formula  space group  system  method  remark  result  experiment
In2Ga5P5Sb2  R3m, No. 160  -  SevenNet-0 (machine-learned potential)  -  elastic constant C44 17.19 GPa; Poisson's ratio (Hill) 0.324; empirical Vickers hardness estimate 3.207 GPa; polycrystalline longitudinal elastic wave velocity v_l 4.182 km/s; polycrystalline shear wave velocity 2.134 km/s; Debye temperature Θ_D from the average sound velocity 244.0 K  -
Ba2ZrTiN4  P4mm  -  PET-MAD-S 1.6 (machine-learned potential)  -  elastic constant C44 48.80 GPa; Poisson's ratio (Hill) 0.294; polycrystalline longitudinal elastic wave velocity v_l 5.476 km/s; polycrystalline shear wave velocity 2.960 km/s; Debye temperature Θ_D from the average sound velocity 381.6 K  -
Zr3WSe6  R-3, No. 148  -  PET-OMat-S (machine-learned potential)  -  elastic constant C44 69.41 GPa; Poisson's ratio (Hill) 0.258; polycrystalline longitudinal elastic wave velocity v_l 4.364 km/s; polycrystalline shear wave velocity 2.494 km/s; Debye temperature Θ_D from the average sound velocity 293.0 K  -
ordered Ga2.5Al0.5N2P  R3, No. 146  -  PET-OMAD-S (machine-learned potential)  -  elastic constant C44 59.90 GPa; Poisson's ratio (Hill) 0.260; empirical Vickers hardness estimate 10.93 GPa; polycrystalline longitudinal elastic wave velocity v_l 6.720 km/s; polycrystalline shear wave velocity 3.829 km/s; Debye temperature Θ_D from the average sound velocity 527.8 K  -
ordered TiAuAl0.5In0.5  P-4m2, No. 115  -  PET-OMat-S (machine-learned potential)  -  elastic constant C44 57.67 GPa; Poisson's ratio (Hill) 0.307; polycrystalline longitudinal elastic wave velocity v_l 4.397 km/s; polycrystalline shear wave velocity 2.321 km/s; Debye temperature Θ_D from the average sound velocity 284.4 K  -
Nb2TaAl  P4/mmm, No. 123  -  PET-OMat-S (machine-learned potential)  -  elastic constant C44 67.57 GPa; Poisson's ratio (Hill) 0.332; polycrystalline longitudinal elastic wave velocity v_l 5.105 km/s; polycrystalline shear wave velocity 2.560 km/s; Debye temperature Θ_D from the average sound velocity 327.9 K  -
Cd4Hg2S5Se  P3m1  -  Stillinger-Weber (force field)  -  elastic constant C44 29.58 GPa; Poisson's ratio (Hill) 0.269; polycrystalline longitudinal elastic wave velocity v_l 4.203 km/s; polycrystalline shear wave velocity 2.364 km/s; Debye temperature Θ_D from the average sound velocity 266.4 K  -
L12 TaCo3  -  -  DFT (r2SCAN)  -  elastic constant C44 188.8 GPa; Poisson's ratio (Hill) 0.259; polycrystalline longitudinal elastic wave velocity v_l 6.116 km/s; polycrystalline shear wave velocity 3.487 km/s; Debye temperature Θ_D from the average sound velocity 508.4 K  -
Pd2NiIn  P4/mmm, No. 123  -  MACE-MPA-0 (machine-learned potential)  -  elastic constant C44 74.87 GPa; Poisson's ratio (Hill) 0.320; polycrystalline longitudinal elastic wave velocity v_l 4.382 km/s; polycrystalline shear wave velocity 2.255 km/s; Debye temperature Θ_D from the average sound velocity 301.7 K  -
ordered Hf0.5Ti0.5CoGe2  P4mm, No. 99  -  MACE-MPA-0 (machine-learned potential)  -  elastic constant C44 64.03 GPa; Poisson's ratio (Hill) 0.279; polycrystalline longitudinal elastic wave velocity v_l 5.042 km/s; polycrystalline shear wave velocity 2.793 km/s; Debye temperature Θ_D from the average sound velocity 372.9 K  -
KTiF2Cl2  P4/mmm, No. 123  -  MACE-MPA-0 (machine-learned potential)  -  elastic constant C44 5.50 GPa; Poisson's ratio (Hill) 0.334  -
BaIn2SnO6  R-3, No. 148  on the lattice of SrIn2SnO6  SevenNet-0 (machine-learned potential)  -  elastic constant C44 31.28 GPa; Poisson's ratio (Hill) 0.345; polycrystalline longitudinal elastic wave velocity v_l 5.397 km/s; polycrystalline shear wave velocity 2.625 km/s; Debye temperature Θ_D from the average sound velocity 348.2 K  -
Sr4N2FBr  R-3m, No. 166  -  PET-MAD-S 1.6 (machine-learned potential)  -  elastic constant C44 23.47 GPa; Poisson's ratio (Hill) 0.253; polycrystalline longitudinal elastic wave velocity v_l 4.439 km/s; polycrystalline shear wave velocity 2.552 km/s; Debye temperature Θ_D from the average sound velocity 302.3 K  -
Sr2CaSnO  P4/mmm, No. 123  -  DFT (PBEsol)  -  elastic constant C44 49.12 GPa; Poisson's ratio (Hill) 0.189; polycrystalline longitudinal elastic wave velocity v_l 4.780 km/s; polycrystalline shear wave velocity 2.959 km/s; Debye temperature Θ_D from the average sound velocity 332.2 K  -
Mg4Rh2PtAu  R-3m, No. 166  -  PET-OMAD-S (machine-learned potential)  -  elastic constant C44 39.48 GPa; Poisson's ratio (Hill) 0.328; polycrystalline longitudinal elastic wave velocity v_l 4.344 km/s; polycrystalline shear wave velocity 2.196 km/s; Debye temperature Θ_D from the average sound velocity 296.1 K  -
LuSbO4  I41/amd  -  hybrid DFT (HSE06)  -  elastic constant C44 58.96 GPa; Poisson's ratio (Hill) 0.323; polycrystalline longitudinal elastic wave velocity v_l 5.393 km/s; polycrystalline shear wave velocity 2.759 km/s; Debye temperature Θ_D from the average sound velocity 379.2 K  -
ordered Cs0.5Rb0.5BrF2  R-3m, No. 166  -  PET-MAD-S 1.6 (machine-learned potential)  -  elastic constant C44 11.87 GPa; Poisson's ratio (Hill) 0.331; polycrystalline longitudinal elastic wave velocity v_l 2.605 km/s; polycrystalline shear wave velocity 1.310 km/s; Debye temperature Θ_D from the average sound velocity 155.3 K  -
CaTiRhP2  I-4m2  -  MACE-MPA-0 (machine-learned potential)  -  elastic constant C44 45.75 GPa; Poisson's ratio (Hill) 0.260; polycrystalline longitudinal elastic wave velocity v_l 5.354 km/s; polycrystalline shear wave velocity 3.051 km/s; Debye temperature Θ_D from the average sound velocity 393.9 K  -
ordered HgS0.25Te0.75  P3m1, No. 156  -  DFT (r2SCAN)  -  elastic constant C44 10.84 GPa; Poisson's ratio (Hill) 0.371; polycrystalline longitudinal elastic wave velocity v_l 2.798 km/s; polycrystalline shear wave velocity 1.266 km/s; Debye temperature Θ_D from the average sound velocity 132.2 K  -
InPbSb  P63mc, No. 186  -  MACE-MPA-0 (machine-learned potential)  -  elastic constant C44 17.29 GPa; Poisson's ratio (Hill) 0.296; polycrystalline longitudinal elastic wave velocity v_l 2.257 km/s; polycrystalline shear wave velocity 1.214 km/s; Debye temperature Θ_D from the average sound velocity 126.1 K  -
Cr2Cu3Ge  P63/mmc, No. 194  -  SevenNet-0 (machine-learned potential)  not the ground state  elastic constant C44 44.16 GPa; Poisson's ratio (Hill) 0.281; polycrystalline longitudinal elastic wave velocity v_l 4.774 km/s; polycrystalline shear wave velocity 2.634 km/s; Debye temperature Θ_D from the average sound velocity 370.8 K  -
Hf4CrAlN2  P-6m2, No. 187  -  MACE-MPA-0 (machine-learned potential)  -  elastic constant C44 57.30 GPa; Poisson's ratio (Hill) 0.269; polycrystalline longitudinal elastic wave velocity v_l 4.459 km/s; polycrystalline shear wave velocity 2.507 km/s; Debye temperature Θ_D from the average sound velocity 334.4 K  -
Lu2Fe2O3Se2  I4/mmm, No. 139  -  MACE-MPA-0 (machine-learned potential)  -  elastic constant C44 39.20 GPa; Poisson's ratio (Hill) 0.237; polycrystalline longitudinal elastic wave velocity v_l 4.244 km/s; polycrystalline shear wave velocity 2.491 km/s; Debye temperature Θ_D from the average sound velocity 325.4 K  -
TaVPt2  P4/mmm, No. 123  -  PET-OMat-S (machine-learned potential)  -  elastic constant C44 145.4 GPa; Poisson's ratio (Hill) 0.271; polycrystalline longitudinal elastic wave velocity v_l 4.835 km/s; polycrystalline shear wave velocity 2.709 km/s; Debye temperature Θ_D from the average sound velocity 361.1 K  -
Ag7Pt2  I4/mmm, No. 139  -  PET-OMat-S (machine-learned potential)  -  elastic constant C44 45.56 GPa; Poisson's ratio (Hill) 0.370; polycrystalline longitudinal elastic wave velocity v_l 3.550 km/s; polycrystalline shear wave velocity 1.612 km/s; Debye temperature Θ_D from the average sound velocity 209.8 K  -
RuPd8  I4/mmm, No. 139  -  PET-OMat-S (machine-learned potential)  -  elastic constant C44 75.99 GPa; Poisson's ratio (Hill) 0.340; polycrystalline longitudinal elastic wave velocity v_l 4.379 km/s; polycrystalline shear wave velocity 2.157 km/s; Debye temperature Θ_D from the average sound velocity 291.4 K  -
LaCu2Ga2  P4/nmm, No. 129  -  PET-OMat-S (machine-learned potential)  -  elastic constant C44 18.56 GPa; Poisson's ratio (Hill) 0.375; polycrystalline longitudinal elastic wave velocity v_l 3.944 km/s; polycrystalline shear wave velocity 1.764 km/s; Debye temperature Θ_D from the average sound velocity 223.5 K  -
LiNbFeSn  F-43m, No. 216  -  optB86b-vdW  -  elastic constant C44 79.30 GPa; Poisson's ratio (Hill) 0.283; polycrystalline longitudinal elastic wave velocity v_l 5.638 km/s; polycrystalline shear wave velocity 3.099 km/s; Debye temperature Θ_D from the average sound velocity 422.4 K  -
LaN  Fm-3m, No. 225  on the lattice of ThN  DFT (PBEsol)  -  elastic constant C44 63.42 GPa; Poisson's ratio (Hill) 0.307; polycrystalline longitudinal elastic wave velocity v_l 5.904 km/s; polycrystalline shear wave velocity 3.115 km/s; Debye temperature Θ_D from the average sound velocity 404.6 K  unstrained LaN (B1, Fm-3m): Debye temperature = 300 K (calorimetric, computed per mole of metal atoms only, low-temperature specific heat)
YInSe3  R3m, No. 160  -  PET-OMAD-S+D3(BJ) (machine-learned potential)  -  elastic constant C44 17.42 GPa; Poisson's ratio (Hill) 0.306  -
Ba2NiAl  R3m, No. 160  on the lattice of Ba2IrAl  DFT (r2SCAN)  -  elastic constant C44 1.65 GPa  -
Lu6NiIn2  P-62m, No. 189  -  PET-OMat-S (machine-learned potential)  -  elastic constant C44 32.02 GPa; Poisson's ratio (Hill) 0.290; polycrystalline longitudinal elastic wave velocity v_l 3.067 km/s; polycrystalline shear wave velocity 1.668 km/s; Debye temperature Θ_D from the average sound velocity 188.2 K  -